DFT results

crystal; system; functional; remark; computed mean energy of the second-lowest P p level in the gap (above the valence band edge) [eV]; computed bottom of the second-lowest P p level in the gap (above the valence band edge) [eV]; computed top of the second-lowest P p level in the gap (above the valence band edge) [eV]; filling of the second-lowest P p level in the gap [%]; share on P of the second-lowest P p level in the gap [%]
AlN (P63mc) with P on 2.78% of the N sites (1.3×10²¹ cm⁻³); periodic array of neutral dopants, at the undoped r2SCAN lattice, no spin-orbit coupling; HSE06 on r2SCAN geometries; "not checked against measurements; the valence band edge is ill-defined"; 0.69; 0.54; 0.85; 100; 37